crystal & case & method & remark & result \\
\hline
amorphous form of InGaZnO$_{4}$ & Zn atom (bonded to 5 O; 2.62 Å from the defect) at interstitial H (charge -1; as a hydroxyl; nearest metals Zn at 2.5 Å, Zn at 2.6 Å, In at 2.6 Å, In at 2.8 Å and Ga at 2.9 Å) & r²SCAN & not checked against measurements; a learned potential made the glass; metals trap two of the electrons, and in HSE06 such forms are almost never as stable as charge +1; includes a lasting rearrangement of the glass; without the cell's charged background, about 0.2 eV higher per unit of positive charge; with the core hole its sign may differ & initial-state Zn 1s binding-energy shift (relative to its element's mean in the defect-free film) -0.41 eV; initial-state Zn 1s binding-energy shift (relative to the same atom without the defect) -0.58 eV \\
O vacancy in an O-enriched stack of amorphous SiO$_{2}$ between W(110) electrodes, 1.8 extra O per nm² & 1.7 Å from the electrode's outer plane at interface 2, at a site bonded to 1 Si + 2 W, 8.8×10¹³ per cm² & HSE06 & one site in one model; includes a wider rearrangement of the stack; not checked against measurements & formation energy at the electrode's Fermi level (against O2 molecules) 3.77 eV; scavenging energy to move this site's O into the electrode (negative if favourable) (between the electrode's inner atoms) 4.64 eV; energy to move this site's O to the nearer interface (negative if favourable) -0.02 eV \\
polar Pca2₁ HfO$_{2}$ with cation-site fractions of 6.25% La and 6.25% Nb & stress-free, one quasi-random Hf28La2Nb2O64 cell & r²SCAN+rVV10 & - & mean Bader charge of La 2.15 e; mean Bader charge of Hf 2.73 e; mean Bader charge of Nb 2.87 e; mean Bader charge of O -1.35 e \\
S–Pd pair (neutral atoms, isolated) & lowest electronic state found, relative to the separate atoms & scalar-relativistic r²SCAN & not checked against measurements & interaction energy (1.2 Å apart) 36.80 eV; interaction energy (1.3 Å apart) 21.68 eV; interaction energy (1.4 Å apart) 12.06 eV; interaction energy (1.5 Å apart) 5.854 eV; interaction energy (1.6 Å apart) 1.882 eV; interaction energy (1.8 Å apart) -2.076 eV \\